Computed values

r²SCAN run on a-InGaZnO (In:Ga:Zn = 1:2:1), O atom (bonded to 2 In and 2 Ga; 2.37 Å from the defect) at an O vacancy with two H 2.2 and 4.7 Å away (charge +2; as one H on metal and a hydroxyl; the missing O was bonded to 2 In, 1 Ga and 1 Zn; the metals nearest to the vacant site are Zn at 2.0 Å, Ga at 2.1 Å, In at 2.5 Å, In at 2.9 Å and Ga at 3.2 Å) (remark: such values missed their lab check; a learned potential made the glass) finished: C_Q (e²qQ/h) of ¹⁷O = -3.49 MHz, electric field gradient asymmetry parameter = 0.70
PBEsol on HSE06 geometries run on ordered Hf0.5Zr0.5O2 (space group No. 7), H_i–Si_Hf pair, polar orthorhombic phase, Hf and Zr in alternate (001) planes, charge 0, spin 1/2, about C1 symmetry, nucleus: Hf with 7 O at 2.09 to 2.28 Å, 3.17 Å from the atom with the most spin (remark: this charge is never the stable one) finished: net spin within the atom's Voronoi cell = 0.004 electrons
ωB97X-D3(BJ) run on intermediate complex in the ligand exchange HfI4 + Al(C2H5)3 → Hf(C2H5)I3 + Al(C2H5)2I in the gas phase, singlet state, old and new bonds both present finished: r(Hf–I) of the scissile bond = 2.93 Å, bond order (Mayer) of the Hf–I bond broken on going from reactants to products = 0.65, r(Al–C) of the scissile bond = 2.02 Å, bond order (Mayer) of the Al–C bond broken on going from reactants to products = 0.69, r_Hf–C (bond formed during the reaction) = 2.57 Å, hafnium-carbon bond order from Mayer analysis for the bond that the reaction forms = 0.43
r2SCAN+rVV10 run on (0001) surface of β-Si3N4 bearing 6.0 OH and 6.0 NH per square nanometer, loss peak (mostly the N-H stretch of hydrogen-bonded NH bonded to two Si) in the infrared difference spectrum (after less before, reacting groups only, field normal to the surface, 20 cm-1 line width) of the step O-H* + Hf(NMe2)4 → O-Hf(NMe2)3* + HNMe2, A_cell = 1.5 nm² (remark: not checked against measurements; the product may have lower forms) finished: IR band strength lost per cell, taken as that of one line with the same peak amplitude = 9.9 km/mol
HSE06 at r2SCAN's lattice run on ZnTe, H_i–P_Te pair, charge 0, C3v symmetry, local vibrational mode: the 2nd highest of 7 found about its light atoms, a bend or wag of H across its bond to P, 2-fold degenerate (remark: the defect has a further local mode, which wasn't calculated) finished: ω_harm (64-site cell, 1 k-point) = 531 cm^-1
r2SCAN+rVV10 on rescaled r2SCAN geometries run on WC (space group No. 187), point defect Cl_i, minimum-energy position, for HCl decomposing to dissolved Cl and free H2 (remark: not checked against measurements; the small cell strains the interstitial, raising its energy) finished: E_sol (no ZPE) = 9.37 eV, ZPE-corrected solution energy (ZPE from r2SCAN) = 9.40 eV
DD-PBE0 run on interstitial O in amorphous In-Ga-Zn oxide (In:Ga:Zn = 3:1:2), at a site where it rests at charge 0 as a peroxide ion, with O bonded to Zn at 1.99 Å, In at 2.29 Å, In at 2.36 Å, and O bonded to In at 2.15 Å, In at 2.48 Å (remark: a learned potential made the glass; not checked against measurements, and a related check on crystals missed; a single hole may be bound too weakly; one site in one model) finished: E_c − ε(0/-1) = 0.92 eV, E_c − ε(-1/-2) = 1.49 eV, ε(0/-1) − E_v = 2.09 eV, ε(-1/-2) − E_v = 1.52 eV
PBEsol ΔSCF on r2SCAN+rVV10 geometries run on bare (-111) surface of monoclinic HfO2, Si atom (bonded to H and 3 N, and to O of the surface) of intact adsorbed SiH(NMe2)3, at a coverage of 0.76/nm² (remark: not checked against measurements) finished: Si 2p3/2 binding energy shift referenced to Si bonded to H and 3 N in gaseous SiH(NMe2)3 = 0.70 eV
RPBE on r2SCAN geometries run on AlSc (space group No. 221), vacancy-mediated Be diffusion, replacing aluminum, with an aluminum-site vacancy as its partner (remark: the same calculation in r2SCAN missed its lab check; the whole cell distorts, so it may depend on the cell's size; an upper bound) finished: extrinsic diffusion activation energy (fixed vacancy concentration) = 2.46 eV
r2SCAN ΔSCF run on amorphous GaZnO_x (Ga/Zn = 1/1), Zn atom (with a share of the trapped electrons; neighbours O at 1.95, 1.98 and 2.08 Å; nearest metal Ga at 2.37 Å; 4.7 Å from the defect) at an O vacancy holding one H (charge -1; as H on metal; the missing O was bonded to 1 Ga and 2 Zn; nearest metals Zn at 1.5 Å, Zn at 2.1 Å, Ga at 2.7 Å, Ga at 2.9 Å and Ga at 3.4 Å) (remark: not checked against measurements; a learned potential made the glass; metals trap two of the electrons; without the cell's charged background, about 0.2 eV higher per unit of positive charge) finished: Zn 2p XPS binding energy shift vs. the mean over Zn atoms in the defect-free film = -0.58 eV
RPBE//rev-vdW-DF2 run on NH2NH on Me-amd-precovered Ir(111) (2.5 Me-amd/nm²), 1.61 nm² cell, Me-amd: N,N'-dimethylacetamidinate (remark: the same calculation in rev-vdW-DF2 missed its lab check on clean surfaces; the clean surface's cell may differ in width) finished: coverage-induced change in adsorption energy from the clean surface (positive if weaker) = 0.59 eV
RPBE on r2SCAN geometries run on RhAl (space group Pm-3m), V on Al's site, rich limits set by the pure elements or spontaneous vacancies, ignoring other compounds (remark: not checked against measurements) finished: solution energy of V under Rh-rich conditions, relative to bulk V = -0.10 eV, solution energy of V under Al-rich conditions, relative to bulk V = 1.49 eV